DFT results

| Crystal | Case | Theory | Bond length r(N–As) at the defect centre (64-site cell, one-point Brillouin-zone sampling) [Å] |
|---|---|---|---|
| gallium arsenide (GaAs) | N<sub>i</sub> defect, 0 charge state, C_2v configuration | RPBE at r²SCAN's lattice | 1.815 |